Calculated properties

1. 4H-SiC (P63mc), B on C's site next to Ga on Si's site, 4H polytype, charge -1, spin 1/2, on the hexagonal site of Si and the quasi-cubic site of C, about Cs symmetry, nucleus: Si with 3 C at 1.89 to 1.90 Å and 1 B at 1.91 Å, 1.91 Å from the atom with the most spin, mean of 2 alike: r²SCAN on HSE06 geometries net spin on the atom (in its Voronoi cell) 0.015 electrons
2. HfZrO4 (HZO) (Pc), W_Hf–La_Zr center, polar orthorhombic phase, Hf and Zr in alternate (001) planes, charge -1, spin 1, about C1 symmetry, nucleus: Zr with 7 O at 2.04 to 2.25 Å, 3.43 Å from the atom with the most spin: HSE net spin on the atom (in its Voronoi cell) 0.005 electrons, net s spin on the atom (in its PAW sphere) 0.002 electrons, net d spin on the atom (in its PAW sphere) 0.003 electrons
3. baddeleyite-type hafnia, Ba_Hf defect, charge -1, spin 1/2, about C1 symmetry, nucleus: Hf with 7 O at 1.98 to 2.33 Å, 2.28 Å from the atom with the most spin: HSE (remark: this charge is never the stable one) net spin on the atom (in its Voronoi cell) -0.013 electrons, net s spin on the atom (in its PAW sphere) -0.001 electrons, net p spin on the atom (in its PAW sphere) -0.001 electrons, net d spin on the atom (in its PAW sphere) -0.012 electrons
4. m-zirconium dioxide, F_i–N_O center, charge -1, spin 1/2, on the O site with 3 Zr at a mean 2.09 Å, about C1 symmetry, nucleus: O with 3 Zr at 2.05 to 2.11 Å, 2.45 Å from the atom with the most spin: r²SCAN on HSE06 geometries (remark: this charge is never the stable one) net spin on the atom (in its Voronoi cell) 0.074 electrons
5. diamond cubic silicon (Fd-3m), V_Si–Te_Si center, charge 0, spin 1, about C3v symmetry, nucleus: Si with 4 Si at 2.36 to 2.37 Å, 3.97 Å from the atom with the most spin, mean of 6 alike: r²SCAN on HSE06 geometries (remark: the ground state is unsure) net spin on the atom (in its Voronoi cell) 0.033 electrons
6. diamond-cubic germanium, V_Ge–Sb_Ge center, at the measured lattice, charge -1, spin 1, about C3v symmetry, nucleus: Ge with 3 Ge at 2.48 to 2.50 Å, with the most spin, mean of 3 alike: PBEsol on HSE06 geometries (remark: the ground state is unsure; probably depends on the cell's size) net spin on the atom (in its Voronoi cell) 0.154 electrons
7. quartz (silicon dioxide) (P3221), S_O–Al_Si center, charge +2, spin 1/2, about C1 symmetry, nucleus: Si with 3 O at 1.58 to 1.59 Å and 1 S at 2.35 Å, 2.35 Å from the atom with the most spin: HSE net spin on the atom (in its Voronoi cell) 0.000 electrons, net s spin on the atom (in its PAW sphere) -0.002 electrons, net p spin on the atom (in its PAW sphere) -0.004 electrons